Calculated properties

Formula  Space group  System  Functional  Mean atomic volume [Å^3/atom]
Be  P6$_3$/mmc  spin-unpolarized  DFT (PBE)  7.9